First-principles data

We ran r²SCAN+U on CdF6NiTl2 (Fm-3m) and found that its E_f is -2.23 eV atom⁻¹.

When Ti5CuIn4 (P4/mmm) is calculated with DFT (r2SCAN), the closest Ti–Cu contact distance is 2.68 angstrom, the nearest-neighbour spacing d(In–In) is 2.96 angstrom and the nearest-neighbour spacing d(Ti–Ti) is 2.96 angstrom.

When La2Pd3GaAl4 (P-4m2) is calculated with DFT (r2SCAN), the unscreened plasma frequency is 3.97 eV, the rms electron group velocity at EF is 4.39 ×10⁵ m/s, the interconnect figure of merit ρλ is 15.1 ×10⁻¹⁶ Ω m², the lowest plasma frequency ωp is 2.24 eV, the highest plasma frequency ωp in any direction is 4.59 eV and the ρ × λ (best axis) is 11.6 ×10⁻¹⁶ Ω m².

When C7H15N3O6 (P1) is calculated with r²SCAN+rVV10, the mean Bader basin volume V_Bader of C is 6.2 Å³, the mean Bader basin volume V_Bader of H is 3.6 Å³, the mean Bader basin volume V_Bader of O is 17.1 Å³ and the mean Bader basin volume V_Bader of N is 14.7 Å³.

We ran DFT (r2SCAN) on BBa2GaPt6 (R-3m) and found that its 11 component of the elastic stiffness tensor in Voigt notation is 143 GPa, its 12 component of the elastic stiffness tensor in Voigt notation is 91.0 GPa, its 13 component of the elastic stiffness tensor in Voigt notation is 117 GPa, its 33 component of the elastic stiffness tensor in Voigt notation is 168 GPa, its 44 component of the elastic stiffness tensor in Voigt notation is 38.8 GPa and its 14 component of the elastic stiffness tensor in Voigt notation is -12.0 GPa.

We ran r²SCAN+U on double perovskite Ba2MnO6Re and found that its ε1 at 633 nm is 4.5 and its ε2 at 633 nm is 0.53.

When As2Fr2O8Th (I41/amd) is calculated with DFT (r2SCAN), the closest As–O contact distance is 1.69 angstrom, the closest Th–O contact distance is 2.38 angstrom and the closest Fr–O contact distance is 3.06 angstrom.

We ran DFT (r2SCAN) on Ca2Ga3Pt4Y (P-4m2) and found that its shear elastic modulus is 26.7 GPa, its Young's modulus is 73.6 GPa, its Poisson coefficient is 0.38, its density ρ is 9.57 g cm⁻³, its inverse volume compressibility is 98.0 GPa and its A^U is 0.34.

We ran DFT (r2SCAN) on GaRu5Sc2Si2 (P4/mbm) and found that its Sc 3d contribution to N(EF) in states per eV per Sc atom is 0.32, its Ru 4d contribution to N(EF) in states per eV per Ru atom is 0.95, its Ga 4s contribution to N(EF) in states per eV per Ga atom is 0.013, its Ga 4p contribution to N(EF) in states per eV per Ga atom is 0.17 and its Si 3p contribution to N(EF) in states per eV per Si atom is 0.11.

When BaGa2Pt4 (P42/mnm) is calculated with DFT (r2SCAN), the mean ε2 over 800–2500 nm (interband only, no Drude term) is 26.

When Ti2Ta8Ru (C2/m) is calculated with DFT (r2SCAN), the magnetization M is 0.00 Bohr magnetons per atom.

We ran DFT (r2SCAN) on CuIr4P3Y2 (P-4m2) and found that its cell volume per atom is 16.0 A^3/atom.

When BaO8P2Si (R-3m) is calculated with hybrid DFT (HSE06), the theoretical electronic band gap is 6.50 eV.

When In2TiZr (P4/mmm) is calculated with DFT (r2SCAN), the optical reflectivity R at 450 nm is 46 %, the optical reflectivity R at 550 nm is 46 %, the optical reflectivity R at 633 nm is 48 % and the optical reflectivity R at 650 nm is 48 %.

When Ge3Ru2Y3 (Cmcm) is calculated with DFT (r2SCAN), the 44 component of the elastic stiffness tensor in Voigt notation is 58.3 GPa, the 55 component of the elastic stiffness tensor in Voigt notation is 61.8 GPa and the 66 component of the elastic stiffness tensor in Voigt notation is 73.4 GPa.

When Ag9Ca3In2 (Immm) is calculated with DFT (r2SCAN), the mean Bader effective charge QB of Ca is 1.44 e, the mean Bader effective charge QB of Ag is -0.50 e and the mean Bader effective charge QB of In is 0.09 e.